Simulation summary

Calculations on a neutral Mo vacancy (3-fold site) in TaNbMo2C3 (space group R3m) (28-atom cell) with v2-sregTM yield an electronic DOS in a window of about ±0.4 eV centered on the Fermi energy of 0.391 states/eV per atom. Calculations on a neutral vacant Ti site in CuRh9Ti2 (space group P4/mmm) (48-atom supercell) with HSE06 yield an electronic DOS in a window of about ±0.4 eV centered on the Fermi energy of 0.605 states/eV per atom. Calculations on Al3RhRu2 (space group P-3m1) with PBEsol yield an electronic DOS in a window of about ±0.4 eV centered on the Fermi energy of 0.579 states/eV per atom. Calculations on neutral B in an interstitial position in In3Rh2Ti3 (space group P-62m) (24-atom supercell) with HISS yield an electronic DOS in a window of about ±0.4 eV centered on the Fermi energy of 0.406 states/eV per atom. Calculations on Be substituting for Sn in IrSn2 (space group Fm-3m) (12.5% Be) with r2SCAN+SOC yield an electronic DOS in a window of about ±0.4 eV centered on the Fermi energy of 0.467 states/eV per atom. Calculations on Co at the Ni position in B2 MnNi (substituted fraction x = 1/16) with r²SCAN yield an electronic DOS in a window of about ±0.4 eV centered on the Fermi energy of 0.432 states/eV per atom, a spin polarisation in the vicinity of the Fermi level of -26.91 %, a total magnetic moment per cell of 76.52 μ_B and a largest local magnetic moment (spin contribution) of 3.842 μ_B. With HSE06, we obtain for AlCr2V3 (space group P4/mmm) an electronic DOS in a window of about ±0.4 eV centered on the Fermi energy of 0.480 states/eV per atom. With r²SCAN, we obtain for N4Sc3Ti2 (space group C2/m) an electronic DOS in a window of about ±0.4 eV centered on the Fermi energy of 0.375 states/eV per atom. With r2SCAN+SOC, we obtain for N substituting for P (site 1 of 2) in In6P2As3Sb (space group P3m1) (1 in 6) an electronic DOS in a window of about ±0.4 eV centered on the Fermi energy of 0.408 states/eV per atom. With HSE12s, we obtain for a neutral Se vacancy (next to 2 Mo and 1 Sn) in SnMoSe4 (space group Cm) (36-atom cell) an electronic DOS in a window of about ±0.4 eV centered on the Fermi energy of 0.294 states/eV per atom. Calculations on a neutral vacant C site (next to 2 Nb) in C3Nb2Y2 (space group P-1) (35-atom supercell) with PBEsol yield an electronic DOS in a window of about ±0.4 eV centered on the Fermi energy of 0.571 states/eV per atom. Calculations on Sb at the Se position in Cu2GePdSe4 (space group I-42m) (substituted fraction x = 1/16) with r²SCAN yield an electronic DOS in a window of about ±0.4 eV centered on the Fermi energy of 0.505 states/eV per atom. With LAK, we obtain for HfSiW (space group Pnma) an electronic DOS in a window of about ±0.4 eV centered on the Fermi energy of 0.349 states/eV per atom. With vdW-DF-C09, we obtain for S2Se2SnTi (space group P-1) an electronic DOS in a window of about ±0.4 eV centered on the Fermi energy of 0.278 states/eV per atom. With r2SCAN+SOC, we obtain for Sc at the Zr position in GaRhZr (space group P-62m) (16.7% Sc doping) (remark: doubtful: the cell's symmetry or starting geometry may have kept it from a lower structure) an electronic DOS in a window of about ±0.4 eV centered on the Fermi energy of 0.583 states/eV per atom. With MS-B86bl, we obtain for ordered Si0.5Ge0.25Sn0.25 (space group R-3m) an electronic DOS in a window of about ±0.4 eV centered on the Fermi energy of 0.036 states/eV per atom. With HSE06, we obtain for a neutral vacant Ca site in ordered Ba0.5Ca0.5GaSi (space group P6_3/mmc) (36-atom supercell) an electronic DOS in a window of about ±0.4 eV centered on the Fermi energy of 0.291 states/eV per atom. Calculations on Mn at the Ni position (site 3 of 7) in GeIrNi7Si7 (space group Pm) (14.3% Mn doping) with PBEsol yield an electronic DOS in a window of about ±0.4 eV centered on the Fermi energy of 0.325 states/eV per atom. With GAM, we obtain for a neutral Cu-on-Al antisite in Heusler HfCu2Al (space group Fm-3m) (32-atom cell) an electronic DOS in a window of about ±0.4 eV centered on the Fermi energy of 0.283 states/eV per atom. Calculations on a neutral V vacancy (site 2 of 2) in V4Mo3 (space group R-3m) (28-atom cell) with r²SCAN yield an electronic DOS in a window of about ±0.4 eV centered on the Fermi energy of 0.988 states/eV per atom. With r²SCAN, we obtain for Ba2Pd4Sb3Sc (space group C222) an electronic DOS in a window of about ±0.4 eV centered on the Fermi energy of 0.537 states/eV per atom. With r²SCAN, we obtain for Al at the Zn position in RuTi2Zn (space group P4/mmm) (substituted fraction x = 1/8) an electronic DOS in a window of about ±0.4 eV centered on the Fermi energy of 0.504 states/eV per atom. Calculations on In5Pt (space group I4/mcm) with r²SCAN yield an electronic DOS in a window of about ±0.4 eV centered on the Fermi energy of 0.249 states/eV per atom. Calculations on a neutral vacant Sn site (site 6 of 6) in ordered Sn0.6Ge0.4 (space group C2) (30-atom supercell) with mBEEF yield an electronic DOS in a window of about ±0.4 eV centered on the Fermi energy of 0.270 states/eV per atom. With r2SCAN-L, we obtain for Au6InMg (space group P-6m2) (remark: doubtful) an electronic DOS in a window of about ±0.4 eV centered on the Fermi energy of 0.335 states/eV per atom. Calculations on NbIr (space group P4/mmm) with vdW-DF-C09 yield an electronic DOS in a window of about ±0.4 eV centered on the Fermi energy of 0.857 states/eV per atom. With r2SCAN+SOC, we obtain for neutral H in an interstitial position in IrLaP2Ru (space group P4/nmm) (30-atom supercell) an electronic DOS in a window of about ±0.4 eV centered on the Fermi energy of 0.342 states/eV per atom. Calculations on a neutral vacant Ta site (site 2 of 2) in MgRh5Ta4 (space group P4/mmm) (40-atom supercell) with r²SCAN yield an electronic DOS in a window of about ±0.4 eV centered on the Fermi energy of 0.709 states/eV per atom. With BEEF-vdW, we obtain for a neutral Mo vacancy in W2MoGe2Si4 (space group I4mm) (36-atom cell) an electronic DOS in a window of about ±0.4 eV centered on the Fermi energy of 0.207 states/eV per atom. With r2SCAN+SOC, we obtain for Mg3Hf3Zr (space group P63/m) an electronic DOS in a window of about ±0.4 eV centered on the Fermi energy of 0.795 states/eV per atom. Calculations on a neutral Mo vacancy (site 1 of 2) in ZrWMo2S8 (space group P3m1) (36-atom cell) with OFR2 (remark: doubtful: the cells may differ in a second way, such as a distortion that only some of them made, so their differences needn't come from the stated change) yield an electronic DOS in a window of about ±0.4 eV centered on the Fermi energy of 0.184 states/eV per atom. Calculations on NiPdAuZn (space group Pmmm) with HISS (remark: doubtful: the cell isn't fully relaxed) yield an electronic DOS in a window of about ±0.4 eV centered on the Fermi energy of 0.187 states/eV per atom, a spin polarisation in the vicinity of the Fermi level of -6.12 %, a shear modulus (VRH average) of 64.23 GPa, a VRH Young's modulus of 167.6 GPa, a largest local magnetic moment (spin contribution) of 0.983 μ_B and a Poisson's ratio νH in the Hill approximation of 0.305.